Task: estimate the optB88-vdW//rev-vdW-DF2 result for the surface reaction H2(a) → 2 H(a) on ruthenium (0001) precovered with 2.5 MeCp per square nanometre (cell cross-section 1.59 nm^2) (remark: the same calculation in rev-vdW-DF2 missed its lab check on clean surfaces' barriers; an adsorbed state may be short-lived).
Answer: activation barrier from the adsorbed reactant 0.01 eV

Task: estimate the optB88-vdW//rev-vdW-DF2 result for the reaction Al(MeCp)Cl* → Al(MeCp)* + Cl* on Al-terminated D023-ZrAl3(110) (remark: the same calculation in rev-vdW-DF2 missed its lab check).
Answer: activation barrier from the adsorbed reactant 0.14 eV